DFT results

TiNb2Mo5 (space group I4/mmm, No. 139), point defect Cr_{Mo} (next to 2 Mo, 4 Nb and 2 Ti), doped with 10% chromium | GGA-PBEsol (remark: doubtful: the k-mesh, or the interpolation on it, may be too coarse) | density of states within about 0.4 eV of the Fermi level 0.810 states/eV per atom
Pb2FeNbO6 (space group I4/mmm, No. 139), point defect Tl_{Pb}, 1 in every 6 substituted | r²SCAN (remark: not the ground state) | density of states within about 0.4 eV of the Fermi level 0.050 states/eV per atom | spin polarisation near the Fermi level 50.06 % | largest spin moment on one atom 4.028 μB